At the r2SCAN+rVV10 level, a neutral Te atom on Si's site in H-covered Si(001)-2×1, strained by −3.0% in its plane (2.22 nm² cell) shows a mean Te–host bond length with Te in the top atomic layer of 2.66 Å, a bond length averaged over all bonds from a second-atomic-layer Te atom to the host lattice of 2.68 Å, a mean Te–host bond length in the third atomic layer (between the dimer rows) of 2.65 Å, a d̄(Te–host), fourth layer, inter-row site of 2.66 Å, a ⟨d(Te–host)⟩, layer 4, under a dimer row of 2.59 Å and a mean bond length ⟨d(Te–host)⟩ for Te at a site in the 6th atomic layer of 2.62 Å.